DFT results

Se5Te4 (P1), +1.5% biaxial strain parallel to (100) / PBE+D3(BJ) / calculated band gap: 0.0 eV
calcium hydride (Fm-3m), pressure: 1.5 GPa / GGA-PBEsol (remark: without LO-TO splitting) / highest zone-center phonon frequency: 966 cm⁻¹
LuGaO3 (P63cm) / r²SCAN / formation energy: -3.0 eV per atom
ordered Si0.5Ge0.5 (C2/c) / PET-OMAD-S (machine-learned potential) / formation energy: 0.0 eV per atom
strontium titanium niobium oxide (Sr2TiNbO6) (I4/m) / SevenNet-0 (machine-learned potential) / formation energy: -3.0 eV per atom
C2Co6GeZn (P4/mmm) / MACE-MPA-0 (machine-learned potential) / volume: 10 Å³ per atom
ordered Sn0.75Ge0.25O2 (Immm) / TPSS / hole mass (harmonic mean over directions): 1.375 m_e
ordered Sn0.5Si0.5O2 (C2) / MACE-MPA-0 (machine-learned potential) / bulk modulus: 35 GPa
indium copper oxide (InCu3O2) (R-3m) / GGA-PBEsol / formation energy: -0.4 eV per atom
Mo2S4SeTeW, 2D sheet / LAK (remark: doubtful) / electron affinity: 3.5 eV
InAlN2 (Cm), +2.4% biaxial strain in the (100) plane / HSE06@PBE / calculated band gap: 2.0 eV [experiment: Al0.5In0.5N (alloy, wurtzite, P63mc): optical gap = 2.56 eV (film, sputtered on sapphire, degenerate n-type 10^20-10^21 cm-3, Burstein-Moss shifted)]
BiS2Se2Ta (Cm), uniaxially strained by +3% along [010] / GGA-PBE / density of states within about 0.2 eV of the Fermi level: 0.256 states/eV per atom